Relaxed structures from a DFT study of Mo((CH3)3CN)2Cl2 adsorbed on Mo(110) precovered with 5.7 CH3 per nm²

They can include metastable forms and reference structures, such as a clean host or a free molecule. Learned potentials proposed many of the starting structures, and made any amorphous part.

A slab (C18Cl2H48Mo101N2), relaxed in rev-vdW-DF2 with the first 50 atoms held:
171
Lattice="13.6343 0 0 -4.5448 12.8545 0 0 0 25" pbc="T T F"
Mo 0 0 6
Mo 2.727 0 6
Mo 5.454 0 6
Mo 8.181 0 6
Mo 10.907 0 6
Mo -0.909 2.571 6
Mo 1.818 2.571 6
Mo 4.545 2.571 6
Mo 7.272 2.571 6
Mo 9.998 2.571 6
Mo -1.818 5.142 6
Mo 0.909 5.142 6
Mo 3.636 5.142 6
Mo 6.363 5.142 6
Mo 9.089 5.142 6
Mo -2.727 7.713 6
Mo 0 7.713 6
Mo 2.727 7.713 6
Mo 5.454 7.713 6
Mo 8.181 7.713 6
Mo -3.636 10.284 6
Mo -0.909 10.284 6
Mo 1.818 10.284 6
Mo 4.545 10.284 6
Mo 7.272 10.284 6
Mo 0.909 1.286 8.226
Mo 3.636 1.286 8.226
Mo 6.363 1.286 8.226
Mo 9.089 1.286 8.226
Mo 11.816 1.286 8.226
Mo 0 3.856 8.226
Mo 2.727 3.856 8.226
Mo 5.454 3.856 8.226
Mo 8.181 3.856 8.226
Mo 10.907 3.856 8.226
Mo -0.909 6.427 8.226
Mo 1.818 6.427 8.226
Mo 4.545 6.427 8.226
Mo 7.272 6.427 8.226
Mo 9.999 6.427 8.226
Mo -1.818 8.998 8.226
Mo 0.909 8.998 8.226
Mo 3.636 8.998 8.226
Mo 6.363 8.998 8.226
Mo 9.089 8.998 8.226
Mo -2.727 11.569 8.226
Mo 0 11.569 8.226
Mo 2.727 11.569 8.226
Mo 5.454 11.569 8.226
Mo 8.181 11.569 8.226
Mo 8.166 0.01 10.449
Mo 10.015 2.547 10.423
Mo 12.69 2.579 10.436
Mo 6.346 5.14 10.442
Mo 0.909 5.159 10.445
Mo -2.705 7.691 10.448
Mo -0.008 7.714 10.436
Mo -0.926 10.271 10.438
Mo 1.822 10.252 10.422
Mo 7.294 10.289 10.425
Mo 0.902 12.847 10.423
Mo 2.723 0.009 10.463
Mo 13.612 0.027 10.464
Mo 4.572 2.546 10.478
Mo 1.816 2.59 10.476
Mo 7.258 2.578 10.457
Mo -1.797 5.144 10.481
Mo 3.66 5.136 10.457
Mo 9.077 5.152 10.453
Mo 2.725 7.72 10.463
Mo 5.445 7.734 10.476
Mo 8.18 7.715 10.459
Mo -3.622 10.278 10.453
Mo 4.563 10.264 10.477
Mo 6.361 12.845 10.459
Mo 0.879 1.257 12.523
Mo 2.755 3.83 12.547
Mo 8.171 3.85 12.535
Mo 1.787 6.39 12.539
Mo 9.104 9.002 12.523
Mo 0.103 11.594 12.527
Mo 2.787 11.606 12.519
Mo 9.097 1.236 12.562
Mo 10.854 3.778 12.562
Mo -0.956 6.436 12.617
Mo 4.54 6.388 12.581
Mo 7.34 6.476 12.592
Mo -1.754 9.051 12.618
Mo 0.947 9.066 12.589
Mo 8.155 11.528 12.625
Mo 5.486 11.555 12.576
Mo 3.619 1.229 12.698
Mo 6.299 9.052 12.749
Mo -2.709 11.514 12.7
Mo 6.262 1.405 12.75
Mo 0.048 3.867 12.822
Mo 5.446 3.909 12.769
Mo 9.946 6.459 12.758
Mo 3.613 8.964 12.779
Mo 11.849 1.211 13.003
C 4.179 12.408 14.274
C 5.001 0.098 14.408
C 1.962 0.677 14.378
C 8.156 9.927 14.371
C 4.996 5.367 14.611
C 8.502 6.613 14.631
C 2.045 9.194 14.629
C -2.131 10.281 14.623
H 0.364 11.836 14.597
H 6.042 0.287 14.744
H 1.04 1.207 14.72
C 6.29 2.781 14.686
H 2.172 5.869 14.699
H 4.358 6.284 14.735
H 7.434 6.95 14.715
C 5.139 8.882 14.707
H -1.886 9.18 14.746
H 0.919 9.331 14.687
H 8.339 10.997 14.693
H 5.007 11.79 14.701
H 3.248 11.961 14.705
H 8.84 0.548 14.765
H 2.778 1.329 14.766
Mo 12.024 3.303 14.792
Cl 9.456 3.364 14.821
N 0.218 3.94 14.839
H 9.002 9.368 14.825
H 7.029 1.978 14.894
Cl -2.111 6.017 14.872
H 4.125 8.448 14.852
H 7.255 9.611 14.919
H -2.531 12.587 14.944
N 11.9 1.363 15.014
H 6.829 3.672 15.036
H 2.43 10.089 15.144
H 4.385 0.552 15.2
H 2.794 3.441 15.183
H 4.427 4.608 15.16
H 5.926 5.56 15.165
H 8.604 5.695 15.224
H 9.042 7.414 15.156
H 5.768 8.102 15.172
H -3.04 10.391 15.238
H -1.308 10.787 15.15
H 5.423 2.62 15.347
H 2.225 8.325 15.277
H 5.164 9.78 15.347
H 0.636 6.562 15.384
C 1.494 5.907 15.588
H 6.752 11.655 15.795
C 1.04 4.486 15.934
C 2.269 3.597 16.146
H 9.193 12.544 16.221
C 11.88 0.813 16.403
H 2.095 6.339 16.406
H 1.984 2.609 16.532
H 5.429 12.607 16.529
C 6.504 12.392 16.568
C 13.316 0.492 16.843
H 0.329 1.375 16.755
H 2.972 4.061 16.856
H 10.204 2.013 17.148
H -0.667 5.144 17.146
C 11.274 1.872 17.349
H 11.775 2.853 17.259
C 0.254 4.552 17.257
H 0.001 3.544 17.612
H 6.718 11.942 17.55
H 13.325 0.156 17.892
H 0.869 5.029 18.036
H 11.393 1.56 18.399

A slab (C18Cl2H48Mo101N2), relaxed in rev-vdW-DF2 with the first 50 atoms held:
171
Lattice="13.6343 0 0 -4.5448 12.8545 0 0 0 25" pbc="T T F"
Mo 0 0 6
Mo 2.727 0 6
Mo 5.454 0 6
Mo 8.181 0 6
Mo 10.907 0 6
Mo -0.909 2.571 6
Mo 1.818 2.571 6
Mo 4.545 2.571 6
Mo 7.272 2.571 6
Mo 9.998 2.571 6
Mo -1.818 5.142 6
Mo 0.909 5.142 6
Mo 3.636 5.142 6
Mo 6.363 5.142 6
Mo 9.089 5.142 6
Mo -2.727 7.713 6
Mo 0 7.713 6
Mo 2.727 7.713 6
Mo 5.454 7.713 6
Mo 8.181 7.713 6
Mo -3.636 10.284 6
Mo -0.909 10.284 6
Mo 1.818 10.284 6
Mo 4.545 10.284 6
Mo 7.272 10.284 6
Mo 0.909 1.286 8.226
Mo 3.636 1.286 8.226
Mo 6.363 1.286 8.226
Mo 9.089 1.286 8.226
Mo 11.816 1.286 8.226
Mo 0 3.856 8.226
Mo 2.727 3.856 8.226
Mo 5.454 3.856 8.226
Mo 8.181 3.856 8.226
Mo 10.907 3.856 8.226
Mo -0.909 6.427 8.226
Mo 1.818 6.427 8.226
Mo 4.545 6.427 8.226
Mo 7.272 6.427 8.226
Mo 9.999 6.427 8.226
Mo -1.818 8.998 8.226
Mo 0.909 8.998 8.226
Mo 3.636 8.998 8.226
Mo 6.363 8.998 8.226
Mo 9.089 8.998 8.226
Mo -2.727 11.569 8.226
Mo 0 11.569 8.226
Mo 2.727 11.569 8.226
Mo 5.454 11.569 8.226
Mo 8.181 11.569 8.226
Mo 8.15 0.008 10.449
Mo 1.805 2.579 10.431
Mo 4.531 2.577 10.448
Mo 9.997 2.591 10.449
Mo 9.082 5.147 10.435
Mo 2.745 7.713 10.428
Mo 8.16 7.701 10.44
Mo 7.26 10.285 10.438
Mo 10.001 10.263 10.44
Mo -4.526 12.849 10.415
Mo 0.921 12.83 10.422
Mo 10.888 0.026 10.469
Mo -0.882 2.57 10.452
Mo 7.294 2.57 10.48
Mo -1.819 5.148 10.454
Mo 3.643 5.138 10.46
Mo 6.379 5.116 10.451
Mo 0.9 5.169 10.475
Mo -2.72 7.693 10.461
Mo -0.004 7.718 10.472
Mo 5.465 7.702 10.46
Mo -0.914 10.278 10.465
Mo 1.822 10.276 10.457
Mo 4.53 10.309 10.487
Mo -1.837 12.852 10.46
Mo 3.619 1.298 12.546
Mo 11.843 1.268 12.54
Mo 10.895 3.819 12.537
Mo 4.547 6.449 12.549
Mo 0.931 8.989 12.547
Mo 6.309 1.207 12.562
Mo 0.015 3.791 12.587
Mo 8.132 3.847 12.623
Mo 2.794 3.887 12.599
Mo 10.028 6.435 12.578
Mo 7.323 6.46 12.615
Mo 3.629 8.955 12.626
Mo 9.167 9.034 12.569
Mo 0.01 11.532 12.575
Mo 5.455 11.547 12.571
Mo 8.147 11.559 12.559
Mo -2.775 11.681 12.604
Mo 1.749 6.438 12.668
Mo -1.873 9.034 12.713
Mo 6.442 8.951 12.718
Mo 0.9 1.302 12.77
Mo 9.143 1.294 12.836
Mo 5.406 3.887 12.751
Mo -0.907 6.424 12.777
Mo 2.767 11.482 12.976
C -0.231 9.854 14.29
C 6.709 10.893 14.348
C 3.723 7.442 14.442
C 1.536 0.017 14.643
C 0.458 2.699 14.618
C 3.966 4.047 14.63
C 11.206 6.259 14.583
C 7.015 7.671 14.63
H 0.689 9.293 14.613
C 10.32 9.341 14.597
H 9.195 9.426 14.636
H -0.118 3.66 14.72
H 2.878 4.319 14.724
C 0.446 6.305 14.687
H 10.092 6.403 14.72
H 7.144 6.545 14.726
H 3.927 8.525 14.705
H 7.684 11.364 14.675
H -2.345 11.972 14.732
Cl 4.834 0.741 14.798
Mo 7.455 0.693 14.788
H 11.225 3.188 14.759
H 1.493 5.94 14.824
H -1.057 9.361 14.841
H -0.117 10.855 14.767
H 5.921 11.53 14.807
N 9.294 1.288 14.86
Cl 6.974 3.398 14.876
H 4.553 6.905 14.941
H 6.673 9.931 14.89
H 2.809 7.179 14.986
N 2.775 11.609 14.994
H 4.464 4.881 15.146
H 11.428 5.309 15.076
H -3.022 10.27 15.104
H 11.864 0.745 15.17
H 2.144 0.778 15.152
H -0.166 1.996 15.181
H 1.395 2.845 15.175
H 4.117 3.138 15.227
H -0.108 5.517 15.214
H -1.983 7.058 15.191
H 7.887 8.075 15.164
H 0.34 7.231 15.275
H 6.129 7.853 15.258
H 10.552 8.508 15.275
H -3.908 12.676 15.251
H 9.72 3.867 15.502
C 10.581 3.206 15.67
H 2.252 9.01 15.889
C 10.128 1.78 15.975
C 11.364 0.89 16.147
H 4.664 9.99 16.151
C 2.791 11.072 16.388
H 11.198 3.609 16.488
H 6.559 12.752 16.537
C 1.989 9.784 16.617
H 0.908 9.966 16.578
H 4.866 11.682 16.663
H 12.08 1.354 16.842
C 4.246 10.785 16.784
H 7.191 0.28 17.2
H 8.431 2.405 17.214
H 1.104 12.238 17.158
C 9.354 1.812 17.306
C 2.185 12.137 17.328
H 9.107 0.8 17.649
H 2.224 9.395 17.62
H 4.304 10.457 17.834
H 9.976 2.278 18.085
H 2.347 11.859 18.381

A slab (C18Cl2H48Mo101N2), relaxed in rev-vdW-DF2 with the first 50 atoms held:
171
Lattice="13.6343 0 0 -4.5448 12.8545 0 0 0 25" pbc="T T F"
Mo 0 0 6
Mo 2.727 0 6
Mo 5.454 0 6
Mo 8.181 0 6
Mo 10.907 0 6
Mo -0.909 2.571 6
Mo 1.818 2.571 6
Mo 4.545 2.571 6
Mo 7.272 2.571 6
Mo 9.998 2.571 6
Mo -1.818 5.142 6
Mo 0.909 5.142 6
Mo 3.636 5.142 6
Mo 6.363 5.142 6
Mo 9.089 5.142 6
Mo -2.727 7.713 6
Mo 0 7.713 6
Mo 2.727 7.713 6
Mo 5.454 7.713 6
Mo 8.181 7.713 6
Mo -3.636 10.284 6
Mo -0.909 10.284 6
Mo 1.818 10.284 6
Mo 4.545 10.284 6
Mo 7.272 10.284 6
Mo 0.909 1.286 8.226
Mo 3.636 1.286 8.226
Mo 6.363 1.286 8.226
Mo 9.089 1.286 8.226
Mo 11.816 1.286 8.226
Mo 0 3.856 8.226
Mo 2.727 3.856 8.226
Mo 5.454 3.856 8.226
Mo 8.181 3.856 8.226
Mo 10.907 3.856 8.226
Mo -0.909 6.427 8.226
Mo 1.818 6.427 8.226
Mo 4.545 6.427 8.226
Mo 7.272 6.427 8.226
Mo 9.999 6.427 8.226
Mo -1.818 8.998 8.226
Mo 0.909 8.998 8.226
Mo 3.636 8.998 8.226
Mo 6.363 8.998 8.226
Mo 9.089 8.998 8.226
Mo -2.727 11.569 8.226
Mo 0 11.569 8.226
Mo 2.727 11.569 8.226
Mo 5.454 11.569 8.226
Mo 8.181 11.569 8.226
Mo -0.902 2.553 10.434
Mo -1.8 5.131 10.449
Mo 3.643 5.142 10.427
Mo 6.355 5.149 10.449
Mo 9.078 5.141 10.445
Mo -2.727 7.712 10.433
Mo -0.017 7.73 10.441
Mo 5.469 7.718 10.428
Mo 8.184 7.735 10.432
Mo 1.813 10.274 10.448
Mo 7.263 10.31 10.428
Mo -4.525 12.842 10.447
Mo -1.789 12.84 10.442
Mo 8.161 0.007 10.469
Mo 10.876 0 10.479
Mo 1.817 2.566 10.474
Mo 4.508 2.58 10.469
Mo 7.307 2.561 10.462
Mo 10.004 2.574 10.454
Mo 0.929 5.136 10.466
Mo 2.742 7.712 10.466
Mo -0.913 10.277 10.45
Mo 4.504 10.297 10.487
Mo 9.995 10.285 10.463
Mo 0.925 12.828 10.485
Mo 0.893 1.257 12.528
Mo 1.843 6.435 12.547
Mo 6.385 8.897 12.538
Mo 6.392 1.331 12.577
Mo 11.851 1.341 12.57
Mo 5.428 3.833 12.575
Mo 8.251 3.931 12.607
Mo 10.886 3.902 12.561
Mo -0.886 6.377 12.595
Mo 7.257 6.357 12.615
Mo 10.068 6.484 12.562
Mo 0.904 8.974 12.6
Mo 3.621 8.985 12.597
Mo 9.057 8.955 12.58
Mo -2.775 11.51 12.596
Mo 0.026 11.6 12.581
Mo 5.49 11.622 12.583
Mo 3.573 1.283 12.726
Mo 2.75 3.807 12.723
Mo -0.037 3.895 12.708
Mo 4.552 6.378 12.661
Mo -1.764 8.975 12.698
Mo 8.184 11.504 12.738
Mo 9.128 1.387 12.958
Mo 2.793 11.494 12.97
C 4.985 8.236 14.303
C -0.305 1.896 14.35
C 2.928 5.694 14.395
C 10.057 8.026 14.412
C -0.431 5.198 14.611
C 7.75 5.43 14.572
H 5.927 8.78 14.616
C -0.48 9.044 14.564
H 0.649 9.144 14.622
C -3.993 11.38 14.62
C 6.767 11.474 14.557
H 12.352 1.444 14.676
C 2.788 2.554 14.67
H 8.013 4.354 14.744
H -0.595 6.312 14.694
H 10.216 6.946 14.692
H 4.141 8.853 14.714
H -2.863 11.397 14.717
H 5.645 11.572 14.666
Mo 7.333 0.552 14.823
H 3.941 5.914 14.803
H 2.248 6.485 14.808
Cl 0.001 12.691 14.841
H 0.465 1.273 14.851
H 2.671 1.466 14.864
Cl 6.005 2.728 14.881
H -0.269 2.88 14.857
H 2.663 4.761 14.914
H 5.025 7.334 14.937
H -2.736 8.551 14.901
N 9.023 1.544 14.961
H 1.836 2.958 15.043
H 11.175 3.072 14.962
H 9.132 8.33 14.951
N 2.926 11.488 15.019
H 6.769 5.518 15.08
H 8.497 5.999 15.146
H -0.818 9.96 15.081
H 7.014 10.549 15.102
H -1.255 4.776 15.198
H 0.506 5.062 15.175
H -0.675 8.183 15.226
H 9.36 10.46 15.15
H -4.321 12.228 15.238
H 7.135 12.32 15.151
H 3.605 2.889 15.322
H 9.899 4.249 15.372
C 10.481 3.4 15.754
H 2.393 8.882 15.801
C 9.589 2.226 16.164
H 4.839 9.774 16.29
H 11.262 0.824 16.395
C 2.962 10.911 16.398
H 1.056 9.861 16.463
H 7.89 3.553 16.617
H 11.075 3.752 16.613
C 2.126 9.639 16.553
H 5.052 11.479 16.713
C 4.402 10.609 16.846
C 10.439 1.244 16.986
C 8.493 2.777 17.1
H 1.327 12.172 17.159
H 7.507 0.054 17.314
H 9.827 0.416 17.365
C 2.386 11.966 17.367
H 7.814 1.987 17.454
H 2.3 9.206 17.551
H 10.874 1.766 17.852
H 4.4 10.335 17.913
H 8.971 3.219 17.989
H 2.469 11.618 18.409

A slab (C18Cl2H48Mo101N2), relaxed in rev-vdW-DF2 with the first 50 atoms held:
171
Lattice="13.6343 0 0 -4.5448 12.8545 0 0 0 25" pbc="T T F"
Mo 0 0 6
Mo 2.727 0 6
Mo 5.454 0 6
Mo 8.181 0 6
Mo 10.907 0 6
Mo -0.909 2.571 6
Mo 1.818 2.571 6
Mo 4.545 2.571 6
Mo 7.272 2.571 6
Mo 9.998 2.571 6
Mo -1.818 5.142 6
Mo 0.909 5.142 6
Mo 3.636 5.142 6
Mo 6.363 5.142 6
Mo 9.089 5.142 6
Mo -2.727 7.713 6
Mo 0 7.713 6
Mo 2.727 7.713 6
Mo 5.454 7.713 6
Mo 8.181 7.713 6
Mo -3.636 10.284 6
Mo -0.909 10.284 6
Mo 1.818 10.284 6
Mo 4.545 10.284 6
Mo 7.272 10.284 6
Mo 0.909 1.286 8.226
Mo 3.636 1.286 8.226
Mo 6.363 1.286 8.226
Mo 9.089 1.286 8.226
Mo 11.816 1.286 8.226
Mo 0 3.856 8.226
Mo 2.727 3.856 8.226
Mo 5.454 3.856 8.226
Mo 8.181 3.856 8.226
Mo 10.907 3.856 8.226
Mo -0.909 6.427 8.226
Mo 1.818 6.427 8.226
Mo 4.545 6.427 8.226
Mo 7.272 6.427 8.226
Mo 9.999 6.427 8.226
Mo -1.818 8.998 8.226
Mo 0.909 8.998 8.226
Mo 3.636 8.998 8.226
Mo 6.363 8.998 8.226
Mo 9.089 8.998 8.226
Mo -2.727 11.569 8.226
Mo 0 11.569 8.226
Mo 2.727 11.569 8.226
Mo 5.454 11.569 8.226
Mo 8.181 11.569 8.226
Mo 0.015 0.037 10.403
Mo 4.547 2.566 10.448
Mo 0.009 7.704 10.442
Mo 2.745 7.705 10.444
Mo 5.442 7.727 10.439
Mo 10.89 7.721 10.433
Mo -0.926 10.308 10.415
Mo 9.993 10.265 10.416
Mo -1.812 12.846 10.446
Mo 0.943 12.833 10.428
Mo 8.188 0.007 10.458
Mo 10.917 0.009 10.487
Mo 10.012 2.538 10.476
Mo -0.893 2.571 10.479
Mo 1.828 2.596 10.454
Mo 7.263 2.568 10.459
Mo -1.817 5.141 10.456
Mo 0.933 5.125 10.455
Mo 3.646 5.145 10.487
Mo 9.088 5.142 10.454
Mo 6.356 5.155 10.475
Mo 8.145 7.728 10.496
Mo 1.807 10.294 10.461
Mo 4.55 10.267 10.455
Mo 7.255 10.268 10.463
Mo 3.683 1.234 12.484
Mo 0.844 8.973 12.512
Mo 8.255 11.581 12.463
Mo 0.921 1.292 12.629
Mo 6.402 1.345 12.602
Mo 10.977 3.847 12.588
Mo 8.283 3.912 12.566
Mo -0.966 6.447 12.568
Mo 4.586 6.359 12.629
Mo 7.258 6.503 12.606
Mo 3.636 8.916 12.598
Mo -1.848 8.954 12.555
Mo -2.633 11.552 12.58
Mo 2.635 11.551 12.614
Mo 9.114 1.28 12.667
Mo -0.086 3.857 12.673
Mo 2.666 3.867 12.708
Mo 1.793 6.405 12.667
Mo 9.962 6.489 12.654
Mo 9.081 9.072 12.681
Mo 5.36 11.6 12.654
Mo 11.796 1.204 12.827
Mo 5.442 3.85 12.754
Mo -0.014 11.55 12.788
Mo 6.27 9.054 12.954
N 10.325 0.26 14.312
C 2.613 2.013 14.323
C 8.491 5.525 14.328
C 2.075 8.236 14.294
C -1.928 7.431 14.417
H 3.449 1.324 14.618
C 5.956 2.5 14.619
C -1.394 4.042 14.602
H 8.317 4.455 14.646
C 1.685 4.888 14.555
C 4.992 5.15 14.637
H 1.088 5.836 14.635
H 2.958 8.896 14.568
Mo 7.068 11.342 14.601
C 1.353 11.416 14.63
C -1.498 11.545 14.648
H 6.394 1.462 14.718
H 11.114 4.071 14.694
H 4.568 6.196 14.744
H -1.84 8.524 14.686
H 1.196 8.797 14.704
H 2.459 11.193 14.694
Cl 13.3 0.494 14.814
H 2.909 2.982 14.776
H 7.653 6.099 14.783
H -2.602 11.727 14.751
H 1.747 1.682 14.92
H 8.531 2.203 14.858
H 9.373 5.827 14.926
H 10.758 7.132 14.907
N 6.169 9.604 14.905
H 0.968 4.159 14.972
H -1.106 6.962 14.997
H 2.189 7.374 14.969
H -1.092 4.954 15.137
Cl 9.163 9.822 15.115
H 5.021 2.452 15.196
H 6.665 3.115 15.19
H -1.086 3.17 15.202
H 4.293 4.538 15.222
H 5.935 5.173 15.199
H -1.322 10.607 15.196
H 0.922 10.581 15.201
H 1.193 12.33 15.222
H -1.061 12.363 15.237
H 2.497 4.973 15.294
H 10.022 2.843 15.608
H 3.247 12.827 15.583
C 9.828 0.669 15.702
C 9.243 2.079 15.698
H 6.402 7.024 15.757
H 4.185 7.913 15.916
H 4.412 11.53 15.89
C 4.162 12.573 16.126
H 7.858 7.931 16.272
C 5.987 9.062 16.289
H 3.859 9.6 16.409
C 6.789 7.768 16.459
H 11.666 1.488 16.575
H 8.679 2.257 16.628
C 4.516 8.732 16.565
C 10.943 0.686 16.765
H 6.961 12.598 16.85
H 7.505 10.363 17.214
H 3.956 12.662 17.204
C 6.459 10.055 17.369
H 5.813 10.938 17.424
H 6.657 7.376 17.48
H 4.403 8.403 17.61
H 10.484 0.866 17.75
H 6.414 9.56 18.351

A slab (C18Cl2H48Mo101N2), relaxed in rev-vdW-DF2 with the first 50 atoms held:
171
Lattice="13.6343 0 0 -4.5448 12.8545 0 0 0 25" pbc="T T F"
Mo 0 0 6
Mo 2.727 0 6
Mo 5.454 0 6
Mo 8.181 0 6
Mo 10.907 0 6
Mo -0.909 2.571 6
Mo 1.818 2.571 6
Mo 4.545 2.571 6
Mo 7.272 2.571 6
Mo 9.998 2.571 6
Mo -1.818 5.142 6
Mo 0.909 5.142 6
Mo 3.636 5.142 6
Mo 6.363 5.142 6
Mo 9.089 5.142 6
Mo -2.727 7.713 6
Mo 0 7.713 6
Mo 2.727 7.713 6
Mo 5.454 7.713 6
Mo 8.181 7.713 6
Mo -3.636 10.284 6
Mo -0.909 10.284 6
Mo 1.818 10.284 6
Mo 4.545 10.284 6
Mo 7.272 10.284 6
Mo 0.909 1.286 8.226
Mo 3.636 1.286 8.226
Mo 6.363 1.286 8.226
Mo 9.089 1.286 8.226
Mo 11.816 1.286 8.226
Mo 0 3.856 8.226
Mo 2.727 3.856 8.226
Mo 5.454 3.856 8.226
Mo 8.181 3.856 8.226
Mo 10.907 3.856 8.226
Mo -0.909 6.427 8.226
Mo 1.818 6.427 8.226
Mo 4.545 6.427 8.226
Mo 7.272 6.427 8.226
Mo 9.999 6.427 8.226
Mo -1.818 8.998 8.226
Mo 0.909 8.998 8.226
Mo 3.636 8.998 8.226
Mo 6.363 8.998 8.226
Mo 9.089 8.998 8.226
Mo -2.727 11.569 8.226
Mo 0 11.569 8.226
Mo 2.727 11.569 8.226
Mo 5.454 11.569 8.226
Mo 8.181 11.569 8.226
Mo 2.722 -0.001 10.447
Mo 4.548 2.577 10.431
Mo 10.008 2.576 10.45
Mo -1.805 5.133 10.431
Mo 3.639 5.138 10.449
Mo 6.393 5.136 10.438
Mo 9.081 5.145 10.431
Mo -0.012 7.727 10.446
Mo 2.724 7.717 10.426
Mo -0.915 10.264 10.437
Mo 7.262 10.296 10.438
Mo -4.54 12.846 10.429
Mo 0.92 12.818 10.448
Mo 8.147 0.009 10.454
Mo 10.888 0.021 10.48
Mo 7.3 2.548 10.454
Mo -0.872 2.556 10.466
Mo 1.802 2.583 10.453
Mo 0.873 5.133 10.469
Mo -2.698 7.712 10.478
Mo 5.465 7.707 10.461
Mo 8.158 7.715 10.467
Mo -3.626 10.281 10.459
Mo 1.815 10.281 10.458
Mo 4.532 10.304 10.481
Mo 3.644 1.298 12.521
Mo 10.961 3.817 12.487
Mo 9.959 6.338 12.547
Mo 4.554 6.433 12.528
Mo 0.858 9.045 12.527
Mo -2.707 11.596 12.547
Mo 11.838 1.286 12.586
Mo 2.825 3.879 12.65
Mo 5.451 3.855 12.605
Mo 8.157 3.907 12.586
Mo 1.876 6.454 12.553
Mo 3.584 8.956 12.604
Mo 9.126 9.038 12.577
Mo 0.022 11.572 12.589
Mo 5.451 11.559 12.553
Mo 8.186 11.581 12.628
Mo 6.392 1.244 12.654
Mo 0.896 1.303 12.689
Mo 0.047 3.851 12.723
Mo 7.289 6.46 12.736
Mo 6.413 8.967 12.726
Mo -0.888 6.418 12.766
Mo -1.91 8.944 12.769
Mo 9.13 1.353 12.879
Mo 2.767 11.492 12.928
C 3.328 7.192 14.311
C 8.596 5.487 14.366
C 6.547 10.878 14.394
H 9.695 5.761 14.542
C -3.649 12.314 14.47
Cl 4.588 0.314 14.638
C 1.11 2.806 14.59
C 4.127 3.822 14.562
H 8.578 4.365 14.571
C -0.834 5.06 14.614
H 2.327 6.771 14.644
C -0.78 7.874 14.555
H -0.832 9 14.633
C 10.191 8.987 14.634
H 12.018 1.811 14.747
H -0.977 3.961 14.727
H 5.237 3.984 14.724
C 6.555 7.668 14.672
H 3.327 8.249 14.684
H 9.124 9.335 14.728
H 1.92 2.07 14.754
H 6.321 6.593 14.845
H 0.272 7.673 14.824
H 7.478 11.335 14.793
H 5.716 11.499 14.813
H 0.81 0.457 14.934
Mo 7.506 0.743 14.9
N 9.355 1.299 14.89
H 1.586 3.758 14.893
H 6.489 9.91 14.915
N 2.786 11.662 14.938
H -2.691 11.889 14.861
H -1.801 5.448 14.975
H 4.058 6.669 14.959
H 5.635 8.155 15.032
H 9.192 11.713 14.95
H 3.936 2.895 15.119
H 3.67 4.658 15.116
H 1.631 9.287 15.081
H 10.243 8.025 15.165
H -2.895 9.742 15.217
H 0.333 2.617 15.346
H 10.485 3.693 15.337
H -0.051 5.356 15.332
H 8.128 5.869 15.287
H 7.388 7.935 15.343
H -1.402 7.5 15.381
H 11.797 0.188 15.53
C 11.69 1.268 15.667
H 4.249 9.605 15.682
H 0.481 10.433 15.804
C 10.258 1.652 16.012
C 1.426 9.897 15.974
C 2.568 10.886 16.19
C 10.196 3.163 16.256
Cl 6.691 2.396 16.381
H 12.384 1.585 16.462
H 9.183 3.474 16.543
C 3.86 10.143 16.556
H 1.309 9.23 16.843
H 4.639 10.844 16.886
H 10.9 3.45 17.053
H 1.229 12.332 17.154
H 5.341 12.691 17.165
C 9.871 0.926 17.308
H 3.68 9.421 17.368
C 2.168 11.8 17.363
H 8.875 1.239 17.648
H 2.945 12.538 17.595
H 10.594 1.174 18.1
H 2.018 11.187 18.265
